1. cerium ruthenium silicide CeRu₂Si₂ in I4/mmm, tetragonal: DFT (PBEsol) calculated energy band gap 0.00 eV [experiment: band gap 0 eV (tetragonal, a metal, no gap)]